First-principles data

Crystal; Symmetry; Case; Method; Remark; D(E) averaged from about 0.2 eV below to about 0.2 eV above EF [states/eV per atom]
BaAsF; Cmcm; -2% (001) biaxial strain; HSE06 hybrid DFT; doubtful; 0.150
Au2AgGa2; P-3m1; -; LAK; -; 0.254